DFT-r2SCAN predicts that Sc6Ru5Si (No. 65) has a stiffness coefficient c11 of 224 GPa, a stiffness coefficient c12 of 106 GPa, a stiffness coefficient c13 of 100 GPa, a stiffness coefficient c22 of 233 GPa, a stiffness coefficient c23 of 95.7 GPa and a stiffness coefficient c33 of 234 GPa.